Crystal, Symmetry, Case, Method, Remark, Surface energy γ [J/m²], measured
rhombohedral divanadium trioxide(0001), -, slab thickness = 4.8 Å, PBE, -, 1.42, -
platinum disulphide(110), Pa-3, slab thickness = 10.3 Å, r²SCAN, -, 0.28, -
chromium(III) tantalate(110), I41md, slab thickness = 7.0 Å, PBEsol, -, 1.35, -
ScInAl2N4, R-3m, "(11-20) surface, 4.6 Å film", PBE, -, 2.30, -
InGaZnO4, R3m, "(11-20) surface, 4.9 Å film", LDA, -, 1.43, -
zinc monoxide(110), F-43m, slab thickness = 4.9 Å, SevenNet-0 (machine-learned potential), -, 0.88, -
rutile-type silicon(IV) oxide(100), -, slab thickness = 10.5 Å, BKS (force field), -, 3.04, "SiO2 (phase not stated): mean surface energy 0.2577 J/m² (powder, filler surface in air, sum of dispersion and polar components, gravimetric wetting measurement)"
ZnHgSeTe(11-20), R3m, slab thickness = 6.6 Å, PET-OMAD-S (machine-learned potential), -, 0.17, -
GeSb2Se2Te2(0001), R-3m, slab thickness = 13.0 Å, PBE, doubtful: it includes the strain energy of another functional's geometry, 0.17, -
w-boron nitride(11-20), P63mc, slab thickness = 6.4 Å, WC, doubtful: it includes the strain energy of another functional's geometry, 2.83, -
Hg2SeTe, Pmc21, "(110) surface, 3.9 Å film", PBEsol, -, 0.15, -
MoGe2, Pnma, "(100) surface, 6.3 Å film", PET-MAD-S 1.6 (machine-learned potential), -, 1.72, -
NiCoB2(001), P21/m, slab thickness = 10.7 Å, PBEsol, -, 2.59, -
bcc indium metal(110), -, slab thickness = 8.1 Å, RPBE, doubtful: it includes the strain energy of another functional's geometry, 0.18, In (I4/mmm): mean surface energy 0.63 J/m² (generally measured just below melting point)
Si2N2O, Cmc21, "(010) surface, 8.3 Å film", PBE, -, 1.99, -
Ga3P2As(010), Cm, slab thickness = 5.8 Å, PBEsol, -, 0.83, -
SrSi, Cmcm, "(100) surface, 4.7 Å film", PET-MAD-S 1.6 (machine-learned potential), -, 0.89, -
NiAgCu2(100), I-4m2, slab thickness = 7.4 Å, PET-OMat-S (machine-learned potential), -, 1.43, -
barium disulfide(001), Cmcm, slab thickness = 12.0 Å, PBE+D3(BJ), -, 0.52, -
GaAl4P5, I-4m2, "(100) surface, 5.8 Å film", revPBE+D3(BJ), doubtful: it includes the strain energy of another functional's geometry, 1.31, -
W2MoSi6, C222, "(001) surface, 13.3 Å film", PBEsol, doubtful: it includes the strain energy of another functional's geometry, 2.35, -
Ni3Sn2Sb2(001), C2/m, slab thickness = 15.1 Å, r²SCAN, doubtful: it includes the strain energy of another functional's geometry, 0.71, -
TiRuTe(110), F-43m, slab thickness = 4.3 Å, r²SCAN, -, 1.35, -
Cd2HgS2Se, P3m1, "(11-20) surface, 8.6 Å film", Stillinger-Weber (force field), -, 0.78, -